Relaxed structures from a DFT study of interstitial Zn near the interface of amorphous Al2O3 on amorphous InGaZn4O7

They can include metastable forms and reference structures, such as a clean host or a free molecule. Learned potentials proposed many of the starting structures, and made any amorphous part.

A periodic cell (Al52Ga11In11O155Zn45, charge +2), relaxed in r2SCAN:
274
Lattice="11 0 0 0 11 0 0 0 25.5228" pbc="T T T"
Al 3.634 1.363 0.022
Zn 3.545 4.353 0.052
Zn 0.577 1.352 0.226
O 5.502 3.863 0.19
O 8.594 7.756 0.195
Al 10.709 4.567 0.354
Zn 2.244 7.008 0.434
Zn 5.113 8.644 0.422
Ga 6.655 0.501 0.535
Zn 10.54 7.881 0.455
O 7.029 9.733 0.596
In 7.605 5.826 0.703
O 3.227 8.867 0.802
Zn 8.62 2.316 1.431
O 3.003 5.586 1.414
O 6.035 7.201 1.452
O 3.925 1.897 1.68
O 10.428 1.563 1.826
O 6.876 1.372 2.135
O 7.761 3.991 2.068
O 10.87 4.458 2.141
O 0.903 7.587 2.088
In 7.763 8.454 2.144
In 5.702 3.195 2.285
Zn 4.474 6.504 2.373
Zn 1.374 5.67 2.581
O 8.718 6.595 2.574
Zn 2.384 8.907 2.64
Zn 10.694 10.893 2.769
Ga 3.056 0.962 3.036
O 9.557 9.346 2.974
O 1.667 10.69 3.007
Zn 0.332 2.766 3.181
O 4.863 4.871 3.324
Zn 10.5 7.662 3.513
O 3.813 7.904 3.605
In 8.94 4.809 3.651
O 6.971 9.598 3.666
O 2.158 2.421 3.813
O 4.399 10.983 3.805
Zn 6.317 0.623 3.865
O 5.485 2.508 4.384
O 1.959 5.461 4.444
Zn 5.283 8.945 4.434
Ga 8.663 10.018 4.623
O 10.193 3.362 4.712
In 3.43 3.829 4.669
O 10.294 0.172 4.78
Zn 5.744 5.746 4.823
O 0.95 8.394 4.823
O 9.957 6.322 5.038
Zn 2.625 7.292 5.052
Zn 1.066 10.351 5.088
O 7.566 5.006 5.282
O 7.687 0.451 5.367
O 6.359 7.382 5.551
Zn 4.296 0.514 5.688
In 0.377 4.827 5.732
O 8.918 8.653 5.848
Zn 9.428 1.576 5.914
Ga 8.13 6.859 5.908
O 4.653 4.658 6.087
O 2.433 0.22 6.156
In 6.45 3.236 6.184
O 5.089 9.763 6.192
O 1.826 3.563 6.624
In 10.784 7.974 6.562
O 3.273 7.733 6.805
Zn 6.655 10.805 6.912
O 5.398 1.461 7.023
Zn 1.505 1.632 6.978
O 8.202 2.471 7.167
Zn 5.34 8.152 7.221
O 0.569 6.167 7.408
Zn 2.809 9.599 7.387
O 10.703 1.474 7.59
O 0.794 9.438 7.555
O 8.695 6.839 7.735
Zn 4.683 5.132 7.949
O 6.236 4.036 8.227
Zn 2.339 6.805 8.175
Zn 4.241 1.186 8.546
Zn 9.701 2.857 8.547
Ga 1.969 3.824 8.474
O 5.579 6.771 8.524
O 6.768 9.647 8.451
Zn 0.031 10.834 8.618
O 2.554 2.109 8.848
Zn 7.002 2.343 8.787
Zn 7.282 5.622 8.832
Zn 10.199 5.725 8.856
O 3.842 10.308 8.894
O 3.097 5.127 9.071
In 8.34 8.482 9.112
O 0.387 3.998 9.374
O 8.778 4.465 9.36
O 9.496 10.127 9.704
O 2.384 7.713 9.824
O 5.681 1.422 9.923
O 8.581 2.043 10.129
Zn 5.687 10.251 10.069
O 10.377 7.138 10.188
O 1.125 10.972 10.263
O 7.502 7.079 10.417
Zn 5.509 7.3 10.375
In 2.828 9.615 10.641
Ga 8.533 0.348 10.815
In 2.127 1.703 10.911
Ga 1.028 7.281 10.935
Ga 8.388 3.709 11.099
Zn 3.488 5.146 11.068
O 4.744 8.858 11.214
Zn 0.315 4.418 11.286
Ga 5.351 2.509 11.355
O 6.576 3.909 11.393
Zn 10.753 9.924 11.353
O 7.127 10.411 11.394
O 3.643 3.23 11.456
O 3.496 0.345 11.721
Zn 8.946 6.94 11.716
O 9.564 4.966 11.869
O 1.666 5.772 11.942
O 4.886 6.158 11.938
O 1.157 8.768 12.004
O 0.627 2.64 12.109
O 9.741 0.329 12.238
O 9.352 8.611 12.651
Zn 6.404 5.326 12.784
Zn 4.731 7.903 12.94
Ga 10.131 1.902 13.034
O 8.473 2.718 12.962
Zn 7.698 9.579 13.031
O 5.553 1.704 13.136
Al 4.031 0.623 13.346
O 7.941 6.224 13.65
Al 2.023 6.175 13.715
Zn 10.966 8.591 13.678
Zn 1.567 3.067 13.834
Zn 9.524 5.218 13.842
O 3.007 7.622 13.85
O 2.98 1.791 14.052
Ga 7.057 2.427 14.109
Zn 4.275 3.289 14.082
O 6.283 8.356 14.089
O 2.721 4.625 14.272
O 0.408 6.753 14.324
O 4.181 10.11 14.273
O 10.753 3.997 14.41
O 6.138 4.093 14.377
O 7.142 10.661 14.601
O 10.813 1.518 14.707
O 1.176 9.837 14.65
Al 2.784 9.075 14.841
Al 7.506 7.356 14.977
Al 5.698 9.796 15.25
Al 0.283 0.046 15.561
O 7.739 1.887 15.764
Al 10.785 2.982 15.805
O 8.98 7.862 15.812
Al 8.061 0.161 15.983
O 9.665 10.428 15.967
O 4.453 3.173 16.127
Al 5.904 4.831 16.075
Al 0.293 6.735 16.096
Al 2.932 4.386 16.178
O 4.296 5.612 16.18
O 6.709 6.441 16.221
O 1.53 3.174 16.264
O 1.822 5.926 16.503
O 3.134 8.697 16.481
O 5.266 0.179 16.579
O 6.283 8.909 16.69
O 0.823 0.646 17.048
O 7.405 4.233 16.977
O 10.225 5.686 16.994
O 0.382 8.309 16.986
Al 9.717 8.947 16.951
Al 4.795 1.787 17.147
O 9.753 2.964 17.177
Al 7.909 2.578 17.461
Al 1.651 2.013 17.616
Al 8.605 5.382 17.625
Al 3.475 6.303 17.609
O 7.691 10.958 17.725
Al 6.38 7.45 17.792
Al 1.976 8.748 17.762
Al 6.034 10.226 17.973
O 3.279 1.555 18.064
Zn 0.802 5.015 18.095
O 6.151 2.385 18.174
O 3.006 4.579 18.183
O 5.03 6.494 18.508
O 7.743 6.592 18.61
O 2.47 7.31 18.657
O 9.49 9.411 18.662
O 0.899 3.029 18.858
O 2.185 10.091 18.854
O 8.706 1.868 19.025
Al 10.077 2.999 19.12
O 5.943 8.8 19.076
Al 8.902 0.103 19.206
O 9.162 4.55 19.171
Al 3.362 0.317 19.321
O 5.124 0.145 19.363
Al 5.87 3.055 19.759
Al 2.748 4.191 19.918
O 1.121 5.412 20.014
O 6.524 4.659 20.12
Al 5.296 5.915 20.141
Al 10 8.505 20.074
O 10.668 0.304 20.246
O 4.105 3.031 20.243
Al 8.19 5.636 20.208
O 0.728 8.463 20.194
Al 2.016 7.133 20.371
Al 1.154 10.206 20.439
O 9.398 6.966 20.486
Al 5.074 8.616 20.599
O 7.797 10.758 20.57
O 3.674 5.573 20.701
O 2.462 0.429 20.828
Al 6.162 0.286 20.89
O 10.47 3.044 20.943
O 3.343 8.346 21.009
O 6.109 2.026 21.182
O 5.918 7.154 21.23
Al 0.463 4.435 21.363
Al 10.748 1.45 21.682
O 9.537 9.175 21.657
O 5.34 9.947 21.689
O 2.133 3.869 21.81
Al 4.526 2.552 21.938
O 8.374 5.573 22.064
O 1.862 6.665 22.132
Al 9.062 7.314 22.218
Al 8.443 10.474 22.256
O 0.933 10.139 22.393
O 9.255 1.127 22.544
Al 3.323 5.348 22.531
Al 2.38 0.336 22.615
O 4.051 1.099 22.777
Al 3.023 8.069 22.794
O 1.119 1.687 22.879
O 4.751 4.064 22.852
O 6.874 0.288 23.026
O 10.781 4.828 22.952
O 7.667 7.95 23.044
Al 6.018 7.218 23.135
O 4.249 6.813 23.183
O 10.476 7.503 23.294
O 7.56 3.376 23.424
Al 8.951 4.59 23.372
Al 10.65 9.319 23.42
Al 5.109 10.528 23.421
O 3.274 9.835 23.496
Al 7.919 1.652 23.573
Al 1.641 3.273 23.723
Al 0.849 6.358 23.666
O 9.008 9.951 23.924
O 2.273 5.036 24.011
Al 6.065 4.22 24.062
O 5.769 8.851 24.128
O 6.571 5.877 24.253
O 1.979 7.844 24.25
Al 7.74 8.899 24.59
O 3.049 2.729 24.675
Al 2.145 9.572 25.028
O 5.062 0.4 25.106
O 0.423 3.162 25.088
O 9.097 4.729 25.147
O 0.332 9.516 25.124
O 8.029 1.473 25.297
O 2.183 0.342 25.444
O 0.382 6.126 25.427

A periodic cell (Al52Ga11In11O155Zn45, charge +2), relaxed in r2SCAN:
274
Lattice="11 0 0 0 11 0 0 0 25.5228" pbc="T T T"
Al 3.62 1.354 0.031
Zn 3.52 4.354 0.051
O 5.481 3.869 0.178
O 8.58 7.75 0.184
Zn 0.56 1.335 0.257
Al 10.694 4.556 0.348
Zn 5.102 8.643 0.418
Ga 6.644 0.497 0.524
Zn 2.231 7.018 0.467
Zn 10.524 7.885 0.469
O 7.011 9.727 0.587
In 7.591 5.814 0.703
O 3.22 8.875 0.813
Zn 8.612 2.307 1.44
O 2.988 5.579 1.427
O 6.024 7.19 1.436
O 3.918 1.889 1.687
O 10.416 1.555 1.85
O 6.859 1.37 2.126
O 7.75 3.982 2.078
O 10.856 4.453 2.138
O 0.893 7.592 2.092
In 7.756 8.451 2.139
In 5.687 3.192 2.284
Zn 4.466 6.504 2.375
Zn 1.353 5.669 2.591
O 8.708 6.593 2.564
Zn 2.377 8.914 2.667
Zn 10.723 10.892 2.818
O 9.549 9.356 2.968
O 1.673 10.692 3.024
Ga 3.05 0.959 3.056
Zn 0.331 2.77 3.187
O 4.873 4.874 3.327
Zn 10.499 7.68 3.535
O 3.811 7.898 3.615
In 8.943 4.816 3.653
O 6.958 9.583 3.666
Zn 6.324 0.606 3.848
O 2.159 2.432 3.818
O 4.409 10.977 3.803
O 5.458 2.496 4.402
O 1.954 5.462 4.449
Zn 5.26 8.964 4.452
Ga 8.658 10.017 4.616
O 10.201 3.37 4.72
In 3.431 3.844 4.669
O 10.295 0.169 4.806
Zn 5.741 5.772 4.829
O 0.951 8.388 4.83
O 9.959 6.315 5.04
Zn 2.623 7.293 5.07
Zn 1.039 10.335 5.24
O 7.562 5.023 5.28
O 7.675 0.442 5.36
O 6.363 7.399 5.573
Zn 4.345 0.586 5.67
In 0.379 4.838 5.751
O 8.934 8.648 5.819
Zn 9.436 1.583 5.91
Ga 8.136 6.873 5.925
O 4.653 4.676 6.086
O 2.488 0.289 6.161
In 6.459 3.259 6.173
O 5.049 9.784 6.216
In 10.779 7.979 6.585
O 1.84 3.592 6.659
O 3.297 7.733 6.814
Zn 6.661 10.791 6.916
Zn 1.518 1.671 6.966
O 5.437 1.472 7.06
O 8.213 2.484 7.139
Zn 5.401 8.166 7.246
Zn 2.91 9.628 7.348
O 0.584 6.193 7.421
O 0.82 9.546 7.411
O 10.729 1.506 7.593
O 8.721 6.883 7.749
Zn 4.685 5.138 7.953
O 6.243 4.046 8.214
Zn 2.359 6.827 8.191
O 6.79 9.582 8.419
Zn 9.703 2.885 8.52
Ga 1.956 3.844 8.512
O 5.587 6.767 8.548
Zn 4.229 1.209 8.553
Zn 0.078 10.853 8.616
Zn 6.976 2.336 8.749
Zn 7.29 5.648 8.822
Zn 10.221 5.753 8.893
O 3.867 10.324 8.919
O 2.597 2.17 8.955
O 3.107 5.144 9.093
In 8.384 8.491 9.219
O 8.782 4.49 9.313
O 0.375 4.046 9.391
O 9.546 10.166 9.691
O 2.32 7.781 9.808
O 5.687 1.389 9.925
Zn 5.695 10.221 10.027
O 8.543 2.065 10.079
O 10.345 7.186 10.213
O 1.161 0.001 10.261
Zn 5.54 7.313 10.394
O 7.518 7.061 10.472
In 2.843 9.644 10.667
Ga 8.53 0.373 10.77
In 2.14 1.721 11
Ga 8.406 3.73 11.032
Ga 0.998 7.338 10.956
Zn 3.477 5.16 11.056
O 4.745 8.861 11.239
O 7.191 10.294 11.293
Ga 5.431 2.441 11.383
O 6.601 3.886 11.367
Zn 0.35 4.401 11.35
Zn 10.789 10.087 11.428
O 3.761 3.265 11.643
O 3.462 0.339 11.842
Zn 8.964 6.922 11.815
O 9.567 4.946 11.856
O 1.672 5.806 11.914
O 4.877 6.154 11.924
O 1.168 8.841 12.016
O 0.696 2.673 12.131
O 9.661 0.449 12.218
Zn 6.383 5.301 12.733
O 9.384 8.623 12.713
Zn 4.734 7.876 12.949
O 8.47 2.809 13.047
Zn 7.761 9.623 13.01
O 5.681 1.54 13.079
Ga 10.182 1.98 13.149
Al 4.117 0.566 13.438
O 7.905 6.154 13.621
Zn 4.117 3.478 13.725
Al 1.943 6.12 13.707
Zn 0.046 8.645 13.672
Zn 9.24 4.782 13.825
O 3.022 7.513 13.859
Ga 7.007 2.414 14.113
O 6.299 8.305 14.124
O 3.255 1.808 14.243
Zn 1.531 2.654 14.211
O 0.262 1.127 14.322
O 6.002 4.055 14.321
O 0.363 6.778 14.251
O 10.666 3.68 14.373
O 2.592 4.593 14.356
O 4.178 10.001 14.378
O 7.177 10.627 14.605
Al 2.843 8.868 14.95
O 1.25 9.609 14.926
Al 7.511 7.266 14.956
Al 5.761 9.753 15.251
Al 0.362 0.002 15.585
O 7.783 1.9 15.75
O 9.022 7.854 15.806
Al 8.11 0.192 15.95
Al 10.661 6.761 15.877
O 9.692 10.433 15.929
Al 10.85 3.984 16.095
Al 5.749 4.723 16.059
O 9.512 5.391 16.133
O 4.184 5.691 16.108
Al 2.97 4.292 16.232
O 1.568 3.113 16.267
O 4.529 3.268 16.292
O 6.752 6.34 16.264
O 0.896 5.517 16.449
O 5.288 0.151 16.575
O 3.084 8.24 16.598
O 6.303 8.885 16.709
O 7.191 4.099 17.021
Al 9.672 9.02 16.984
O 0.813 0.508 17.14
O 0.202 8.114 17.074
Al 4.798 1.763 17.154
O 9.925 2.981 17.203
Al 8.28 5.404 17.402
Al 7.943 2.543 17.47
Al 3.56 6.526 17.531
Al 1.564 1.964 17.602
O 7.741 10.968 17.696
Al 6.387 7.498 17.84
Al 1.796 8.634 17.783
O 3.245 1.501 18
Al 6.076 10.257 17.985
O 2.921 4.76 18.074
O 6.179 2.224 18.223
Zn 0.931 5.535 18.278
O 5.01 6.58 18.528
O 7.741 6.634 18.571
O 2.281 7.159 18.642
O 9.483 9.458 18.685
O 2.207 9.972 18.82
O 8.772 1.92 19.009
O 1.084 3.022 18.971
Al 10.151 3.101 19.044
O 9.202 4.665 18.964
O 6.008 8.828 19.101
Al 8.936 0.161 19.223
Al 3.333 0.262 19.255
O 5.089 0.1 19.363
Al 5.862 3.041 19.721
Al 2.636 4.093 19.78
O 6.512 4.664 20.034
O 1.031 5.436 20.121
Al 8.224 5.645 20.113
Al 5.239 5.883 20.144
Al 9.986 8.534 20.08
O 10.668 0.298 20.248
O 4.077 3.051 20.159
O 0.717 8.443 20.184
Al 2.029 7.101 20.43
Al 1.149 10.181 20.436
O 9.368 7.001 20.453
O 3.584 5.548 20.64
Al 5.088 8.61 20.597
O 7.789 10.809 20.556
O 2.455 0.389 20.779
Al 6.135 0.296 20.884
O 10.427 3.075 20.901
O 3.349 8.317 20.99
O 6.057 2.036 21.165
O 5.891 7.123 21.216
Al 0.444 4.399 21.424
Al 10.72 1.478 21.648
O 9.522 9.191 21.657
O 5.346 9.934 21.69
O 2.117 3.841 21.836
Al 4.461 2.561 21.881
O 8.398 5.54 21.994
O 1.862 6.669 22.168
Al 9.05 7.293 22.195
Al 8.428 10.493 22.248
O 0.942 10.1 22.375
O 9.243 1.143 22.536
Al 3.29 5.321 22.511
Al 2.365 0.321 22.578
O 4.02 1.098 22.731
O 1.096 1.672 22.845
O 4.728 4.062 22.808
Al 3.026 8.059 22.811
O 6.858 0.299 23.014
O 10.758 4.809 22.99
O 7.659 7.923 23.029
Al 6.009 7.196 23.123
O 4.242 6.787 23.167
O 10.468 7.491 23.269
O 7.532 3.372 23.411
Al 8.909 4.596 23.367
Al 10.633 9.31 23.405
Al 5.097 10.527 23.413
O 3.271 9.829 23.489
Al 7.905 1.658 23.573
Al 1.633 3.249 23.732
Al 0.84 6.354 23.691
O 8.986 9.948 23.912
Al 6.031 4.206 24.042
O 2.258 5.023 24.019
O 5.761 8.836 24.117
O 6.583 5.851 24.22
O 1.984 7.837 24.272
Al 7.725 8.885 24.576
O 3.049 2.716 24.67
Al 2.133 9.569 25.032
O 5.05 0.404 25.089
O 0.419 3.141 25.099
O 9.077 4.717 25.145
O 0.317 9.508 25.107
O 8.019 1.473 25.295
O 2.167 0.337 25.449
O 0.362 6.125 25.439

A periodic cell (Al52Ga11In11O155Zn45, charge +2), relaxed in r2SCAN:
274
Lattice="11 0 0 0 11 0 0 0 25.5228" pbc="T T T"
Al 3.624 1.371 0.017
Zn 3.535 4.377 0.046
Zn 0.569 1.363 0.224
O 5.494 3.886 0.177
O 8.57 7.755 0.178
Al 10.697 4.577 0.349
Zn 2.224 7.018 0.429
Zn 5.097 8.641 0.408
Ga 6.638 0.503 0.529
Zn 10.518 7.891 0.456
O 7.005 9.732 0.586
In 7.577 5.822 0.695
O 3.211 8.875 0.793
Zn 8.606 2.317 1.426
O 2.99 5.601 1.414
O 6.016 7.201 1.443
O 3.92 1.898 1.677
O 10.42 1.571 1.823
O 6.861 1.376 2.127
O 7.751 3.993 2.069
O 10.864 4.466 2.136
O 0.891 7.596 2.087
In 7.751 8.455 2.135
In 5.69 3.204 2.284
Zn 4.46 6.512 2.383
Zn 1.367 5.68 2.59
O 8.705 6.598 2.566
Zn 2.376 8.912 2.641
Zn 10.689 10.9 2.77
Ga 3.049 0.97 3.038
O 9.547 9.352 2.963
O 1.661 10.696 3.007
Zn 0.328 2.776 3.18
O 4.855 4.88 3.332
Zn 10.495 7.673 3.522
O 3.799 7.91 3.617
In 8.937 4.817 3.65
O 6.96 9.596 3.66
O 2.156 2.431 3.815
O 4.392 10.991 3.807
Zn 6.308 0.631 3.863
O 5.483 2.518 4.385
Zn 5.278 8.946 4.439
O 1.953 5.466 4.452
Ga 8.654 10.019 4.616
O 10.192 3.371 4.712
In 3.425 3.838 4.686
O 10.286 0.174 4.778
Zn 5.739 5.749 4.837
O 0.943 8.395 4.835
O 9.957 6.323 5.041
Zn 2.62 7.297 5.076
Zn 1.056 10.35 5.097
O 7.565 5.015 5.285
O 7.677 0.45 5.359
O 6.354 7.388 5.561
Zn 4.283 0.515 5.69
In 0.375 4.83 5.749
O 8.919 8.655 5.838
Zn 9.424 1.577 5.913
Ga 8.129 6.866 5.912
O 4.653 4.662 6.106
O 2.423 0.216 6.165
In 6.448 3.241 6.19
O 5.069 9.76 6.197
O 1.831 3.574 6.642
In 10.777 7.963 6.579
O 3.263 7.719 6.839
Zn 6.642 10.81 6.903
O 5.39 1.463 7.019
Zn 1.515 1.643 6.987
O 8.199 2.467 7.166
Zn 5.328 8.148 7.231
O 0.576 6.162 7.432
Zn 2.81 9.598 7.399
O 10.707 1.479 7.585
O 0.799 9.423 7.566
O 8.721 6.86 7.739
Zn 4.688 5.132 7.982
O 6.248 4.038 8.234
Zn 2.336 6.807 8.235
O 6.752 9.663 8.448
Zn 9.712 2.865 8.543
Ga 1.986 3.83 8.498
O 5.602 6.774 8.538
Zn 4.25 1.175 8.55
Zn 0.041 10.837 8.605
O 2.567 2.104 8.845
Zn 7.006 2.343 8.795
Zn 7.305 5.624 8.832
Zn 10.242 5.731 8.919
O 3.849 10.297 8.912
O 3.115 5.117 9.119
In 8.317 8.498 9.094
O 0.411 3.984 9.415
O 8.799 4.471 9.354
O 9.501 10.121 9.687
O 5.682 1.415 9.931
O 2.43 7.664 9.909
O 8.595 2.041 10.114
Zn 5.696 10.25 10.086
O 1.147 10.952 10.24
O 10.462 7.119 10.263
O 7.533 7.089 10.419
Zn 5.525 7.29 10.395
In 2.849 9.596 10.662
Ga 8.565 0.353 10.816
In 2.144 1.678 10.901
Ga 8.414 3.698 11.097
Ga 1.1 7.234 11.066
Zn 3.469 5.134 11.173
Zn 0.371 4.411 11.338
O 4.774 8.854 11.253
Zn 10.768 9.888 11.305
Ga 5.364 2.493 11.374
O 6.6 3.885 11.402
O 7.148 10.43 11.391
O 3.651 3.199 11.486
Zn 8.987 6.951 11.709
O 3.482 0.319 11.775
O 9.59 4.943 11.857
O 4.927 6.146 11.953
O 1.197 8.799 12.034
O 0.674 2.61 12.131
O 1.691 5.739 12.081
O 9.796 0.322 12.215
O 9.377 8.632 12.653
Zn 6.448 5.309 12.787
O 8.498 2.674 12.943
Ga 10.166 1.888 13.037
Zn 4.723 7.86 12.969
Zn 7.718 9.579 13.012
O 5.566 1.681 13.158
Al 4.044 0.577 13.392
O 7.982 6.22 13.637
Zn 0.013 8.655 13.66
Zn 1.629 2.991 13.842
Zn 9.637 5.292 13.803
O 3 7.575 13.908
Al 1.99 6.115 14.003
Ga 7.096 2.418 14.102
Zn 4.323 3.241 14.111
O 6.331 8.359 14.09
O 3.031 1.722 14.175
O 0.254 6.763 14.237
O 2.788 4.524 14.269
O 4.203 10.056 14.342
O 10.789 3.988 14.396
O 6.179 4.076 14.377
O 7.181 10.689 14.589
O 10.844 1.503 14.72
O 1.247 9.808 14.759
Al 2.835 9 14.921
Al 7.552 7.334 14.963
Al 5.771 9.792 15.238
Al 0.308 0.042 15.599
O 7.799 1.913 15.769
Al 10.818 2.991 15.799
O 9.067 7.781 15.83
O 9.673 10.411 15.944
Al 8.091 0.189 15.978
Al 0.136 6.816 16.017
Al 5.916 4.829 16.065
O 4.313 5.647 16.1
O 1.807 6.053 16.111
O 4.524 3.221 16.181
Al 2.964 4.4 16.176
O 6.716 6.452 16.205
O 1.551 3.184 16.274
O 5.304 0.179 16.576
O 3.171 8.463 16.575
O 6.361 8.929 16.685
O 7.432 4.25 16.978
O 0.358 8.351 16.969
Al 9.691 8.965 16.966
O 0.786 0.677 17.096
Al 4.834 1.788 17.147
O 10.28 5.716 17.066
O 9.81 3.029 17.194
Al 3.458 6.576 17.359
Al 7.95 2.601 17.472
Al 1.668 2.031 17.624
Al 8.634 5.376 17.651
O 7.728 10.982 17.72
Al 6.394 7.463 17.776
Al 1.902 8.725 17.803
O 3.299 1.544 18.029
O 2.872 4.713 18.049
Al 6.078 10.248 17.978
Zn 0.86 5.156 18.063
O 6.189 2.381 18.178
O 4.957 6.59 18.433
O 7.737 6.595 18.595
O 2.317 7.217 18.592
O 9.479 9.418 18.67
O 2.205 10.085 18.827
O 1.002 3.041 18.922
O 8.768 1.884 19.007
Al 10.129 3.036 19.123
O 5.971 8.821 19.066
Al 8.927 0.127 19.215
O 9.143 4.552 19.2
Al 3.373 0.319 19.304
O 5.133 0.157 19.357
Al 5.841 3.086 19.733
Al 2.659 4.19 19.799
O 1.074 5.4 20.027
O 6.46 4.704 20.066
Al 5.215 5.953 20.058
Al 9.993 8.511 20.078
O 10.67 0.3 20.245
O 4.058 3.074 20.167
Al 8.146 5.652 20.208
O 0.726 8.466 20.159
Al 2.015 7.09 20.349
Al 1.155 10.203 20.434
O 9.363 6.983 20.482
O 3.592 5.59 20.626
Al 5.072 8.636 20.574
O 7.793 10.793 20.562
O 2.461 0.425 20.807
Al 6.157 0.319 20.905
O 10.476 3.04 20.945
O 3.329 8.344 20.958
O 6.054 2.065 21.158
O 5.883 7.151 21.183
Al 0.457 4.428 21.386
Al 10.743 1.449 21.683
O 9.534 9.191 21.654
O 5.323 9.96 21.673
O 2.127 3.866 21.837
Al 4.455 2.587 21.888
O 8.345 5.579 22.058
O 1.838 6.677 22.119
Al 9.043 7.317 22.214
Al 8.431 10.485 22.247
O 0.929 10.134 22.378
O 9.248 1.134 22.545
Al 3.292 5.351 22.497
Al 2.372 0.342 22.6
O 4.028 1.123 22.748
O 4.725 4.086 22.813
Al 3 8.079 22.763
O 1.112 1.683 22.878
O 6.853 0.313 22.988
O 10.755 4.842 22.953
O 7.639 7.965 23.012
O 4.227 6.822 23.136
Al 5.994 7.22 23.099
O 10.456 7.51 23.287
O 7.54 3.384 23.413
Al 8.927 4.601 23.37
Al 10.631 9.325 23.41
Al 5.09 10.538 23.406
O 3.263 9.846 23.474
Al 7.904 1.664 23.566
Al 1.642 3.281 23.722
Al 0.835 6.37 23.663
O 8.981 9.954 23.915
Al 6.036 4.231 24.035
O 2.262 5.056 24.008
O 5.749 8.857 24.11
O 6.548 5.888 24.227
O 1.971 7.855 24.236
Al 7.713 8.897 24.576
O 3.047 2.744 24.676
Al 2.131 9.578 25.016
O 5.05 0.414 25.084
O 0.417 3.173 25.081
O 9.079 4.733 25.145
O 0.316 9.522 25.111
O 8.011 1.474 25.288
O 2.172 0.35 25.432
O 0.364 6.14 25.422
